Simulation summary

Co2(CO)8/N2O thermal ALD process for Co on Co(0001), doses: 10 Pa for 2 s then 100 Pa for 10 s, with 5 s purges | a mean-field microkinetic model on rev-vdW-DF2 (worse than guessing on published processes) (remark: this model missed its lab check; may miss an oxide, with no Hubbard U; the model has no sink for the precursor's carbon, so any that stays limits growth; the film may be impure) | lowest temperature of the ALD window (scanned from 50 to 400 °C): 50 °C
thermal ALD of Rh on Rh(211) from Rh(EtCp)(chd), then H2O, doses: 10 Pa for 2 s then 100 Pa for 10 s, with 5 s purges, chd: 1,3-cyclohexadiene | a mean-field microkinetic model on r2SCAN+rVV10//rev-vdW-DF2 (worse than guessing on published processes) (remark: this model missed its lab check; every site acts as a step edge in the model; the precursor already loosens a ligand as it lands; the model has no sink for the precursor's carbon, so any that stays limits growth; the slab's lower magnetic state isn't used) | lowest temperature of the ALD window (scanned from 50 to 400 °C): 250 °C
atomic layer deposition (thermal) of ruthenium on Ru(0001) from Ru(hfac)2(CO)2 and then N2H4, doses: 10 Pa for 2 s then 100 Pa for 10 s, with 5 s purges, hfac: hexafluoroacetylacetonate | a mean-field microkinetic model on optB88-vdW//rev-vdW-DF2 (worse than guessing on published processes) (remark: this model missed its lab check; the model has no sink for the precursor's carbon, so any that stays limits growth) | lowest temperature of the ALD window (scanned from 50 to 400 °C): 300 °C
Ir thermal ALD on the Ir(211) surface with Ir(acac)3 as the precursor and H2O as the co-reactant, doses: 10 Pa for 2 s then 100 Pa for 10 s, with 5 s purges, acac: acetylacetonate | a mean-field microkinetic model on optB88-vdW//rev-vdW-DF2 (worse than guessing on published processes) (remark: this model missed its lab check; every site acts as a step edge in the model; the model has no sink for the precursor's carbon, so any that stays limits growth) | lowest temperature of the ALD window (scanned from 50 to 400 °C): 225 °C
thermal ALD of Ni on Ni(111) from Ni(tmeda)Cl2, then O2, then H2, doses: 10 Pa for 2 s then 100 Pa for 10 s then 100 Pa for 10 s, with 5 s purges, tmeda: tetramethylethylenediamine | a mean-field microkinetic model on rev-vdW-DF2 (worse than guessing on published processes) (remark: this model missed its lab check; may miss an oxide, with no Hubbard U; the model has no sink for the precursor's carbon, so any that stays limits growth; the film may be impure; by-products leave only because the model's crowding weakens their binding) | lowest temperature of the ALD window (scanned from 50 to 400 °C): 150 °C
Cu thermal ALD on the Cu(111) surface with Cu(acac)2 as the precursor and HCOOH as the co-reactant, doses: 10 Pa for 2 s then 100 Pa for 10 s, with 5 s purges, acac: acetylacetonate | a mean-field microkinetic model on optB88-vdW//rev-vdW-DF2 (worse than guessing on published processes) (remark: this model missed its lab check; the precursor already loosens a ligand as it lands; the model has no sink for the precursor's carbon, so any that stays limits growth) | lowest temperature of the ALD window (scanned from 50 to 400 °C): 50 °C